Computed values

Nd2Se3 [No. 62] / r2SCAN (remark: 4f moments left out) / magnetic moment: 0.0 μ_B/atom
TaZr2N3 [No. 139] / r2SCAN / magnetic moment: 0.0 μ_B/atom
Sr3InGa3O6(AsO4)2 [P321] / PBEsol / magnetic moment: 0.0 μ_B/atom
AgPH2S [No. 76] / r2SCAN / magnetic moment: 0.0 μ_B/atom
AlBa2KO4 [No. 62] / r2SCAN / magnetic moment: 0.0 μ_B/atom
ScMg6AgS8 [No. 225] / r2SCAN / magnetic moment: 0.0 μ_B/atom
Fe6LaCaBa4O16 [No. 47] / r2SCAN+U / magnetic moment: 0.0 μ_B/atom
V2O5·3H2O [P1] / r2SCAN / magnetic moment: 0.0 μ_B/atom
MgAu2SnO4 [P2/m] / HSE06 / magnetic moment: 0.0 μ_B/atom
TaCaN2 [No. 194] / r2SCAN (remark: the magnetic order is undecided) / magnetic moment: 0.1 μ_B/atom
TcSn4Hg3Ag7LiTe8Se8 [No. 1] / r2SCAN+rVV10 / magnetic moment: 0.0 μ_B/atom
Ga5In3Zn8O20 [No. 194] / r2SCAN / magnetic moment: 0.0 μ_B/atom
CrAl16Pb7Se16S16 [No. 3] / HSEsol (remark: the magnetic order is undecided) / magnetic moment: 0.1 μ_B/atom
SnSrSi5N8 [No. 31] / HSE06 / magnetic moment: 0.0 μ_B/atom
Sb3Te4 [No. 166] / r2SCAN+D4 / magnetic moment: 0.0 μ_B/atom
TiAlLaSrO6 [No. 216] / r2SCAN / magnetic moment: 0.0 μ_B/atom
Nb2Zr2LiGe2O [No. 129] / PBEsol / magnetic moment: 0.0 μ_B/atom
AlGaZn2Li2As4 [No. 121] / r2SCAN / magnetic moment: 0.0 μ_B/atom
TaZnBa2O6 [No. 225] / r2SCAN / magnetic moment: 0.1 μ_B/atom
MoBi31As16S32 [No. 6] / r2SCAN+rVV10 (remark: the magnetic order is undecided) / magnetic moment: 0.0 μ_B/atom
Sn4InZn6BiO6 [No. 6] / r2SCAN+rVV10 / magnetic moment: 0.0 μ_B/atom
GaIr2As [No. 31] / r2SCAN+rVV10 / magnetic moment: 0.0 μ_B/atom
Mo8Ni7LiO32 [No. 5] / r2SCAN (remark: the magnetic order is undecided) / magnetic moment: 0.0 μ_B/atom
Ni13Ca2Sr2 [No. 166] / r2SCAN (remark: the magnetic order is undecided) / magnetic moment: 0.0 μ_B/atom
LaRh2B2 [Fddd] / r2SCAN / magnetic moment: 0.0 μ_B/atom
Ag2S2O7 [No. 15] / r2SCAN+rVV10 / magnetic moment: 0.0 μ_B/atom
Al2Hf5C3 [No. 166] / r2SCAN / magnetic moment: 0.0 μ_B/atom
CsSeS3 [No. 1] / r2SCAN+rVV10 / magnetic moment: 0.0 μ_B/atom
Ti3B8O6N8 [P-3] / r2SCANh / magnetic moment: 0.0 μ_B/atom
MnGa(PO4)2 [P-1] / r2SCAN+U / magnetic moment: 0.0 μ_B/atom
AuScW2N4 [R-3m] / r2SCAN / magnetic moment: 0.0 μ_B/atom
Ni4SiTe7 [No. 156] / r2SCAN / magnetic moment: 0.0 μ_B/atom